## manganese sulfide [P6_3/mmc]
DFT (r2SCAN) results
remark: not the ground state; doubtful
bulk modulus: 85 GPa
measured: MnS (alabandite, Fm-3m): bulk modulus 81 GPa (XRD under pressure)

## Co3CuAl3 [R3m]
DFT (r2SCAN) results
calculated band gap: 0.00 eV

## Ca3MgN2P2Zn2 [Pm]
hybrid DFT (HSE06) results
calculated smallest direct gap: 1.769 eV
median energy of the optical transitions: 4.802 eV

## AuNi5Pt4 [P4/mmm], ferromagnetic order
rMS-RPBEl results
net magnetic moment: 0.53 μB per atom